DFT results

Crystal, Space group, Theory, Remark, Alloy formation energy referenced to the P63/mmc phases of zinc and magnesium [meV/atom]
ordered Mg0.875Zn0.125, "P-6m2, No. 187", GGA-PBE, doubtful: it includes the strain energy of another functional's geometry, 2.390